Calculated properties

Task: estimate the RPBE ΔSCF on r2SCAN+rVV10 geometries result for a surface Ru atom (bonded to 9 Ru, and to O of the adsorbate; level with the adsorbate-free surface's top heavy atom; one of 5 alike) beside reacted RuO4 (split into O2Ru (on Ru) and 2 × O (on Ru)) on bare Ru(0001) (coverage 0.99 per nm²) (remark: its lab check passed, but had no case like this; other products may be lower).
Answer: Fermi-referenced Ru 3d5/2 XPS binding energy calibrated to a single measured peak 279.99 eV and binding energy offset of the ruthenium 3d5/2 photoemission peak from the substrate's own peak -0.01 eV

Task: estimate the RPBE ΔSCF on r2SCAN+rVV10 geometries result for a surface Ru atom (bonded to 6 Al and 4 Ru, and to S of the adsorbate; 0.1 Å above the adsorbate-free surface's top heavy atom) beside reacted MeSH (split into CH3S (on Ru) and H (on Ru)) on bare RuAl(110) surface (adsorbed at a surface density of 1.00 × 10¹⁴ per cm²) (remark: its lab check passed, but had no case like this; its calibration, in a metal, may not carry over; other products may be lower).
Answer: Fermi-referenced Ru 3d5/2 XPS binding energy calibrated to a single measured peak 279.01 eV